Simulation summary

| Formula | Symmetry | Method | Remark | Result |
|---|---|---|---|---|
| AlWN2 | P3m1 | SevenNet-0 (machine-learned potential) | - | c44 22.92 GPa; VRH Poisson's ratio 0.392; longitudinal sound velocity v_l (polycrystalline) 5.269 km/s; isotropic aggregate V_S 2.219 km/s; Debye characteristic temperature from elastic data 329.6 K |
| Fe3CoPdNi | P4mm | SevenNet-0 (machine-learned potential) | - | c44 74.03 GPa |
| InAlO3 | R3c | MACE-MPA-0 (machine-learned potential) | - | c44 84.39 GPa; VRH Poisson's ratio 0.269; longitudinal sound velocity v_l (polycrystalline) 6.954 km/s; isotropic aggregate V_S 3.909 km/s; Debye characteristic temperature from elastic data 590.3 K |
| Sn2HfS6 | R-3 | PET-OMat-S+D3(BJ) (machine-learned potential) | - | c44 11.99 GPa; VRH Poisson's ratio 0.260 |
| GeC3 | P-4m2 | GFN1-xTB (tight binding) | - | c44 230.6 GPa |
| AlSc2YN4 | R3m | PET-MAD-S 1.6 (machine-learned potential) | - | c44 137.6 GPa |
| AlInPAs | P3m1 | GGA-PBEsol | - | c44 27.48 GPa; VRH Poisson's ratio 0.290; longitudinal sound velocity v_l (polycrystalline) 5.150 km/s; isotropic aggregate V_S 2.803 km/s; Debye characteristic temperature from elastic data 322.7 K |
| Li2PNO6 | R32 | GGA-PBE | - | c44 -0.79 GPa |
| NiPtCo | P3m1 | SevenNet-l3i5 (machine-learned potential) | - | c44 62.63 GPa; VRH Poisson's ratio 0.335; longitudinal sound velocity v_l (polycrystalline) 4.397 km/s; isotropic aggregate V_S 2.193 km/s; Debye characteristic temperature from elastic data 311.2 K |
| HgCdSeTe | R3m | GGA-PBEsol | doubtful | c44 12.07 GPa; VRH Poisson's ratio 0.371; longitudinal sound velocity v_l (polycrystalline) 3.018 km/s; isotropic aggregate V_S 1.368 km/s; Debye characteristic temperature from elastic data 145.6 K |
| CoCdTe2 | R3m | MACE-MPA-0 (machine-learned potential) | not the ground state | c44 9.36 GPa; VRH Poisson's ratio 0.341; longitudinal sound velocity v_l (polycrystalline) 2.924 km/s; isotropic aggregate V_S 1.438 km/s; Debye characteristic temperature from elastic data 154.4 K |
| BaTeS2 | P-421m | SevenNet-0 (machine-learned potential) | - | c44 3.88 GPa; highest Gamma-point phonon wavenumber of the calculated cell 265.4 cm^-1; VRH Poisson's ratio 0.396; longitudinal sound velocity v_l (polycrystalline) 2.708 km/s; isotropic aggregate V_S 1.126 km/s; Debye characteristic temperature from elastic data 123.3 K |
| GaIn2PAs2 | P3m1 | GGA-PBEsol | doubtful | c44 28.47 GPa; VRH Poisson's ratio 0.293; empirical-model Hv 4.537 GPa; longitudinal sound velocity v_l (polycrystalline) 4.433 km/s; isotropic aggregate V_S 2.399 km/s; Debye characteristic temperature from elastic data 271.0 K |
| Ni2Co2Fe | I4/mmm | PET-OMat-S (machine-learned potential) | - | c44 89.21 GPa; VRH Poisson's ratio 0.335; longitudinal sound velocity v_l (polycrystalline) 5.490 km/s; isotropic aggregate V_S 2.736 km/s; Debye characteristic temperature from elastic data 410.9 K |
| Ga5In2P5As2 | R3m | PET-OMat-S (machine-learned potential) | - | c44 32.86 GPa |
| ordered Zr0.8Ti0.2N | R-3m | MACE-MPA-0 (machine-learned potential) | - | c44 145.6 GPa; VRH Poisson's ratio 0.282 |